DFT results

| compound | theory | electron barrier from the first layer into the second [eV] | hole barrier from the first layer into the second [eV] | theoretical first layer's gap [eV] | theoretical second layer's gap [eV] |
|---|---|---|---|---|---|
| junction between InAs and In0.75Al0.0625Ga0.1875As, strained to In0.75Al0.25As (001) | HSE06 + spin-orbit coupling | 0.112 | 0.0970 | 0.316 | 0.525 |